Computed values

When a free pair of neutral iodine and cesium atoms (lowest electronic state found, positive if the Cs end is positive) is calculated with scalar-relativistic r²SCAN, the dipole moment at a separation of 0.8 Å is -0.29 D, the dipole moment at a separation of 0.9 Å is 0.54 D, the dipole moment at a separation of 1 Å is 0.82 D, the dipole moment at a separation of 1.1 Å is 1.36 D, the dipole moment at a separation of 1.2 Å is 1.60 D and the dipole moment at a separation of 1.3 Å is 1.55 D.

When Sn_4/α-Al2O3(0001) (clean surface) (lowest heaped or upright form) is calculated with r²SCAN+rVV10, the shortest Sn-Sn distance in the cluster is 2.76 Å, the min. distance to a surface oxygen atom is 2.23 Å, the cluster net charge from Bader analysis is 0.09 e, the Hirshfeld-partitioned net spin moment on the supported cluster is 0.0 Bohr magnetons and the adhesion energy relative to the free cluster frozen in its supported geometry (positive = bound) is 3.20 eV.

When the ligand transfer F* + SiCl4 → Cl* + SiFCl3, which hands Cl to a top Hf atom (originally bonded to 5 F and 3 O; already with 1 Cl in place of as many F) on fluorinated monoclinic HfO2(-111) surface at a F coverage of 18.3 nm⁻² (1.31 nm² cell) is calculated with HSE06-D3(BJ)//r²SCAN+rVV10 (remark: r2SCAN+rVV10 missed its lab check on barriers; a higher saddle may lie on the way; the starting surface has a lower form; the surface is metastable, as it has a lower form), the barrier height measured from the adsorbed state is 1.24 eV, the transition state energy with respect to the separated reactants is 0.65 eV, the reverse barrier from the adsorbed products is 0.52 eV and the maximum energy climb along the path through desorption, from any state to a later one is 1.65 eV.

We ran RPBE//rev-vdW-DF2 on H2O adsorbed on the Si-terminated HfSi(210) surface (b < c < a) (remark: the same calculation in rev-vdW-DF2 missed its lab check) and found that its chemisorption or physisorption energy (negative if bound) is -0.60 eV.

When an O atom (bonded to 1 In, 1 Ga and 2 Zn; 3.01 Å from the defect) at interstitial H (charge -1; as a hydroxyl; nearest metals Zn at 2.3 Å, Zn at 2.5 Å, In at 2.5 Å, In at 2.8 Å and Ga at 3.0 Å) in amorphous InGaZnO_x (In/Ga/Zn molar ratio 3/1/1) is calculated with DFT (r2SCAN) (remark: such values missed their lab check; a learned potential made the glass; metals trap two of the electrons, and in HSE06 such forms are almost never as stable as charge +1; includes a lasting rearrangement of the glass), the ¹⁷O QCC (C_Q) is -2.89 MHz and the ηQ is 0.87.

We ran ωB97M-V//PBE0-D3(BJ) on the gas-phase reaction Hf(MeCp)2Me(OMe) + H2O → Hf(MeCp)2Me(OH) + MeOH (remark: not checked against measurements; the barrier from the reactants' complex may be much higher) and found that its one-step barrier height in enthalpy at 298 K with respect to the free reactants is 20.1 kJ/mol, its one-step Gibbs activation energy at 298 K and 1 bar with respect to the free reactants is 72 kJ/mol, its one-step Gibbs activation energy at 500 K and 1 bar with respect to the free reactants is 107 kJ/mol and its one-step Gibbs activation energy at 700 K and 1 bar with respect to the free reactants is 142 kJ/mol.

We ran scalar-relativistic r²SCAN on a free pair of neutral manganese and krypton atoms (lowest electronic state found, spin-unrestricted) and found that its ⟨S²⟩ at 0.25 Å is 0.75, its ⟨S²⟩ at 0.3 Å is 0.75, its ⟨S²⟩ at 0.35 Å is 3.75, its ⟨S²⟩ at 0.4 Å is 3.75, its ⟨S²⟩ at 0.45 Å is 3.76 and its ⟨S²⟩ at 0.5 Å is 3.76.

When a freestanding rutile-type TiO2 (P42/mnm) nanosheet with (100) faces and a thickness of 6 cation layers (2×2 cell, with 3 H2O taken up on each face per 54 Å² cell) is calculated with r²SCAN+rVV10 (remark: the same calculation in HSE06 missed its lab check; sensitive to the arrangement of H; the k-mesh can miss a band edge), the mean bulk-based ionization potential (IP) of the top and bottom surfaces is 6.51 eV.

We ran scalar-relativistic Hartree-Fock on a free pair of neutral phosphorus and copper atoms (lowest electronic state found, classical scattering by the repulsive part of the potential, by centre-of-mass energy) (remark: not checked against measurements) and found that its momentum-transfer cross section at 100 eV is 2.90 Å², its momentum-transfer cross section at 300 eV is 1.76 Å², its momentum-transfer cross section at 1000 eV is 0.911 Å² and its momentum-transfer cross section at 3000 eV is 0.426 Å².

When Bi replacing one Se atom in isolated 1L puckered SnSe is calculated with hybrid DFT (HSE06) (remark: such sites, shapes and spins missed their lab check), the net spin polarization N_↑ − N_↓ in the 0 charge state is 1 Bohr magnetons, the nearest-neighbour Bi–Sn distance in charge state 0 is 3.04 Å, the Bader charge on Bi (q = 0) is -0.38 e, the net spin polarization N_↑ − N_↓ in the -1 charge state is 0.0 Bohr magnetons, the nearest-neighbour Bi–Sn distance in charge state -1 is 3.03 Å and the Bader charge on Bi (q = -1) is -0.56 e.

We ran r²SCAN+rVV10 on the band of the skeletal bend at OH bonded to three In (mixed with the skeletal bend at In bonded to six O; one mode per cell) at the reacting site after the step O-H* + HfCl4 → O-HfCl3* + HCl on In2O3(111) (bixbyite, hydroxylated, 3.4 bridging OH/nm²) (1.8 nm² cell) (remark: the product may have lower forms; less sure, as it couples to atoms that were held) and found that its contrib. of named motion to band is 29 %.

When the gas-phase reaction MoOCl4 + cyclo[OSiH2OSiH2OSiH2] → MoO(OSiH2OSiH2OSiH2Cl)Cl3 (second reactant: a molecular model of a siloxane ring of three Si; surface modeled: silica) is calculated with ωB97X-D3(BJ), the entropy of activation at 298 K with respect to the free reactants (singlet channel, 1 bar standard state) is -180.9 J/(mol K) and the zero-point vibrational energy contribution to the enthalpy of activation from separated reactants along the singlet path is 3.2 kJ/mol.